DFT results

the Co-Ir compound Co7Ir [Fm-3m, No. 225] was studied in DFT (PBE), where its net spin moment equals 1.51 μB per atom.